Computed values

HISS run on C-on-Si substitutional center near the interface of SiO₂ with the polar basal planes of 4H-SiC, 0.9 Å into the amorphous SiO2 from interface 2, the C face, (000-1), of 4H-SiC against SiO2, at a site bonded to 1 C + 3 O (remark: one site in one model; the same calculation in HSE06 missed its lab check) finished: effective correlation energy U (charge -1) = -1.25 eV